We ran r2SCAN meta-GGA on orthorhombic Ti-Fe-Cu compound Ti<sub>6</sub>Fe<sub>5</sub>Cu in Immm and found that its local magnetic moment on Cu is -0.07 Bohr magnetons.